DFT results

Within r2SCAN, Mn2FeGa in Fm-3m is found to have an unscreened intraband plasma energy of 2.92 eV, a lowest plasmon energy ħω_pl of 15.19 eV, a LSPR quality factor −ε′/ε″ (λ = 633 nm) of 0.04, a total solar absorptance of an opaque surface of 44 %, a VLT (10 nm film) of 27 % and a mean interband ε″ (800–2500 nm) of 40.